crystal	space group	case	method	remark	result	measured
ordered Hf0.5Zr0.5N	P-1	Cl substituting for N (Cl_N) (next to 4 Hf and 2 Zr), 1 in 16	r²SCAN	doubtful: it includes the strain energy of another functional's geometry	substitutional energy 4.55 eV	-
LiSiTaO5	C2/c	-	HSE06@PBE	-	calculated band gap 5.74 eV	-
NiAgIn3 intermetallic	P3m1	(11-20)-oriented surface, 7.0 Å film	r2SCAN+rVV10	-	calculated band gap 0.00 eV	-
hafnium sulfide HfS2	P63/mmc	-	PBE+D3(BJ)	-	ΔE_f -1.48 eV per atom	-
titanium niobium silicide TiNbSi4	Amm2	-	GGA-PBEsol	-	density of states within about 0.2 eV of the Fermi energy 0.412 states/eV per atom	-
SrCaMoWO8	I-4	-	SevenNet-l3i5 (machine-learned potential)	-	K_0 66 GPa	-
rock-salt SrO	Fm-3m	(001) surface, 13.0 Å film	GGA-PBE	-	surface formation energy 0.51 J m⁻²	-
SeSn3Te2(10-10) surface	P-3m1	15.1 Å film	SevenNet-0 (machine-learned potential)	-	surface formation energy 0.19 J m⁻²	-
iron molybdenum arsenide FeMoAs2	Pmn21	(100)-oriented surface, 8.4 Å film	GGA-PBE	-	magnetization M 0.61 μB/atom	-
Se	C2	-	vdW-DF-cx	-	calculated band gap 0.21 eV	Se (P3121): band gap = 1.8 eV (0 K)
strontium nickel arsenide SrNi2As2	-	(101)-cut slab, about 8 Å thick (on the ordered crystal's own axes), with Ge for the outermost As	LDA	-	density of states within about 0.2 eV of the Fermi energy 0.450 states/eV per atom	-
molybdenum rhenium sulfide Mo3ReS8	Pmm2	neutral S vacancy defect (Vac_S) (site 2 of 4), 24-atom cell, from the pure elements	rev-vdW-DF2	-	E_form 1.84 eV	-